a-SiO$_{2}$ terminated by OH at an areal density of 4.1 nm⁻², band of the Si-O stretch of OH bonded to Si (mixed with the motion of the slab's own bonds; symmetric Si-O stretch of OH bonded to Si; the lower in wavenumber of 2 such; one mode per cell) at the reacting site after the step O-H* + SiMe3Cl → O-SiMe3* + HCl, 1.5 nm² supercell
functional: DFT-PBEsol
remark: one small patch, and a learned potential made the glass; the product may have lower forms
mean bond length ⟨r⟩ of the stretching bonds: 1.641 Å

otherwise H-covered Si(001)-2×1, band of the O-H stretch of OH bonded to Ge (one mode per cell) at the reacting site after the step H2O(g) → OH* + H* (at the two atoms of one dimer (bare Ge and bare Ge)), 2.4 nm² cell
functional: r2SCAN+rVV10
remark: the product may have lower forms
mean bond length ⟨r⟩ of the stretching bonds: 0.963 Å
Cartesian IFC between the bonded atoms in the bond direction: 49.5 eV/Å²